crystal & case & theory & remark & log10 of the hop rate (s⁻¹) for the lowest-barrier jump of metal-bound H to form a hydroxyl, charge state -1, 100 °C & log10 of the hop rate (s⁻¹) for the lowest-barrier jump of metal-bound H to form a hydroxyl, charge state -1, 250 °C & log10 of the hop rate (s⁻¹) for the lowest-barrier jump of metal-bound H to form a hydroxyl, charge state -1, 400 °C \\
\hline
a-In-Ga-Zn-O (In:Ga:Zn = 3:1:1) containing an H_i defect & per-site values, averaged & HSE06 (relaxed in HSE06) + transition-state theory with r2SCAN prefactors & a learned potential made the glass; not checked against measurements; only 6 of 32 sites gave a value; a larger cell would probably lower r2SCAN's barrier at most sites & 4.0 & 6.6 & 8.1 \\